crystal; system; method; remark; result
a-InGaZnO (In:Ga:Zn = 2:1:1); "O atom (bonded to 2 In and 1 Ga; 3.17 Å from the defect) at an O vacancy (charge +2; the missing O was bonded to 2 In and 2 Zn; nearest metals Zn at 1.8 Å, Zn at 2.1 Å, In at 2.3 Å, In at 2.7 Å and Ga at 3.3 Å)"; HSE06 on r2SCAN geometries; "such values missed their lab check; a learned potential made the glass; includes a lasting rearrangement of the glass"; ¹⁷O NMR quadrupolar coupling parameter C_Q 4.55 MHz
amorphous In-Zn oxide (In:Zn = 1:1); "O atom (bonded to 3 In and 1 Zn; 3.27 Å from the defect) at interstitial H (charge -1; as a hydroxyl; nearest metals In at 2.6 Å, Zn at 2.6 Å, In at 2.6 Å, Zn at 2.7 Å and In at 2.9 Å)"; r²SCAN; "such values missed their lab check; a learned potential made the glass; it may ionize in a larger cell; metals trap two of the electrons, and in HSE06 such forms are almost never as stable as charge +1"; "¹⁷O NMR quadrupolar coupling parameter C_Q -1.68 MHz; quadrupolar asymmetry parameter η_Q 0.70"
a-InGaZnO (In:Ga:Zn = 1:3:6); "O atom (neighbours Ga at 1.84 Å (which has 4 O), Zn at 1.89 Å (3 O), In at 2.06 Å (5 O); 2.56 Å from the defect) at an O vacancy (charge +2; the missing O was bonded to 1 In and 3 Zn; nearest metals Zn at 2.2 Å, In at 2.4 Å, Zn at 2.8 Å, Ga at 3.0 Å and Zn at 3.0 Å)"; LAK on r2SCAN geometries; "such values missed their lab check; a learned potential made the glass"; "¹⁷O NMR quadrupolar coupling parameter C_Q 5.88 MHz; quadrupolar asymmetry parameter η_Q 0.11"
amorphous InGaZnO4 of low density (5.24 g/cm³); "O atom (bonded to 2 In and 2 Zn; 3.93 Å from the defect) at interstitial H (charge -1; as a hydroxyl; nearest metals In at 2.6 Å, Zn at 2.6 Å, Ga at 3.0 Å, Ga at 3.0 Å and Ga at 3.1 Å)"; LAK on r2SCAN geometries; "such values missed their lab check; a learned potential made the glass; metals trap two of the electrons, and in HSE06 such forms are almost never as stable as charge +1"; ¹⁷O NMR quadrupolar coupling parameter C_Q -1.47 MHz
a-InGaZnO (In:Ga:Zn = 1:1:4); O atom (bonded to 1 Ga and 2 Zn at 1.82 to 1.98 Å), defect-free, quenched sample 1; r²SCAN; "such values missed their lab check; a learned potential made the glass; the sign means little, as η is near 1"; "¹⁷O NMR quadrupolar coupling parameter C_Q 4.71 MHz; quadrupolar asymmetry parameter η_Q 0.92"
amorphous GaZnO_x (Ga/Zn = 1/5); "O atom (bonded to 1 Ga and 3 Zn; 2.91 Å from the defect) at an O vacancy holding one H (charge -1; as H on metal; the missing O was bonded to 4 Zn; nearest metals Zn at 1.7 Å, Zn at 2.1 Å, Zn at 2.2 Å, Zn at 2.7 Å and Ga at 3.1 Å)"; HSE06 on r2SCAN geometries; "such values missed their lab check; a learned potential made the glass; it may ionize in a larger cell; metals trap two of the electrons, and in HSE06 such forms are almost never as stable as charge +1"; ¹⁷O NMR quadrupolar coupling parameter C_Q 2.68 MHz
a-InGaZnO (In:Ga:Zn = 4:2:3); "O atom (bonded to 2 In and 2 Zn; to 3 In and 1 Zn without the defect; 2.19 Å from the defect) at an O vacancy (charge +2; the missing O was bonded to 1 In, 1 Ga and 1 Zn; nearest metals Zn at 2.2 Å, In at 2.2 Å, Ga at 2.3 Å, Zn at 3.3 Å and In at 3.4 Å)"; HSE06 on r2SCAN geometries; "such values missed their lab check; a learned potential made the glass"; ¹⁷O NMR quadrupolar coupling parameter C_Q -3.56 MHz
a-InGaZnO (In:Ga:Zn = 1:3:2); "O atom (neighbours Ga at 1.81 Å (which has 3 O), Ga at 1.90 Å (4 O), Zn at 2.09 Å (4 O); 2.7 Å from the defect) at an O vacancy (charge +2; the missing O was bonded to 2 Ga and 1 Zn; nearest metals Ga at 2.3 Å, Zn at 2.7 Å, Ga at 3.2 Å, Ga at 3.4 Å and Zn at 3.5 Å)"; r²SCAN; "such values missed their lab check; a learned potential made the glass"; "¹⁷O NMR quadrupolar coupling parameter C_Q 4.40 MHz; quadrupolar asymmetry parameter η_Q 0.63"
amorphous In-Ga oxide (In:Ga = 1:1); O atom (bonded to 3 In and 1 Ga at 1.85 to 2.24 Å), defect-free, quenched sample 1; LAK on r2SCAN geometries; "such values missed their lab check; a learned potential made the glass"; ¹⁷O NMR quadrupolar coupling parameter C_Q 4.37 MHz
a-InGaZnO (In:Ga:Zn = 1:2:1); "O atom (bonded to 1 In and 2 Ga; 2.96 Å from the defect) at an O vacancy (charge +2; the missing O was bonded to 1 In and 2 Ga; nearest metals In at 1.8 Å, Ga at 2.1 Å, Ga at 2.9 Å, Zn at 3.2 Å and Ga at 3.3 Å)"; LAK on r2SCAN geometries; "such values missed their lab check; a learned potential made the glass"; ¹⁷O NMR quadrupolar coupling parameter C_Q 4.77 MHz
amorphous InGaO_x (In/Ga = 1/2); "O atom (bonded to 1 In and 2 Ga; 3.01 Å from the defect) at an O vacancy (charge 0; the missing O was bonded to 1 In and 2 Ga; nearest metals Ga at 1.6 Å, Ga at 1.8 Å, In at 2.2 Å, Ga at 3.2 Å and Ga at 3.5 Å)"; LAK on r2SCAN geometries; "such values missed their lab check; a learned potential made the glass"; ¹⁷O NMR quadrupolar coupling parameter C_Q 3.76 MHz
amorphous InZnO_x (In/Zn = 5/1); O atom (bonded to 2 In and 1 Zn at 1.92 to 2.07 Å), defect-free, quenched sample 1; r²SCAN; "such values missed their lab check; a learned potential made the glass; the sign means little, as η is near 1"; "¹⁷O NMR quadrupolar coupling parameter C_Q 4.62 MHz; quadrupolar asymmetry parameter η_Q 0.94"
a-InGaZnO (In:Ga:Zn = 5:1:3); O atom (bonded to 4 In at 2.16 to 2.35 Å), defect-free, quenched sample 1; HSE06 on r2SCAN geometries; "such values missed their lab check; a learned potential made the glass"; ¹⁷O NMR quadrupolar coupling parameter C_Q -2.49 MHz
In2O3 in the amorphous state; "O atom (bonded to 3 In; to 4 In without the defect; 3.65 Å from the defect) at an O vacancy (charge 0; the missing O was bonded to 3 In; nearest metals In at 1.5 Å, In at 2.0 Å, In at 2.3 Å, In at 3.4 Å and In at 3.6 Å)"; r²SCAN; "such values missed their lab check; a learned potential made the glass; it may ionize in a larger cell"; "¹⁷O NMR quadrupolar coupling parameter C_Q 3.85 MHz; quadrupolar asymmetry parameter η_Q 0.38"
Ga2O3 in the amorphous state; "O atom (bonded to 4 Ga; 3.59 Å from the defect) at interstitial H (charge -1; as H on metal; nearest metals Ga at 1.6 Å, Ga at 2.5 Å, Ga at 2.6 Å, Ga at 2.8 Å and Ga at 3.7 Å)"; r²SCAN; "such values missed their lab check; a learned potential made the glass; usually not the lowest form at this charge; includes a lasting rearrangement of the glass"; "¹⁷O NMR quadrupolar coupling parameter C_Q -2.71 MHz; quadrupolar asymmetry parameter η_Q 0.75"
amorphous Ga-Zn oxide (Ga:Zn = 5:1); "O atom (bonded to 2 Ga and 1 Zn; 2.50 Å from the defect) at interstitial H (charge -1; as H on metal; nearest metals Ga at 1.5 Å, Ga at 1.8 Å, Ga at 3.0 Å, Ga at 3.1 Å and Ga at 3.2 Å)"; HSE06 on r2SCAN geometries; "such values missed their lab check; a learned potential made the glass; usually not the lowest form at this charge"; ¹⁷O NMR quadrupolar coupling parameter C_Q 3.56 MHz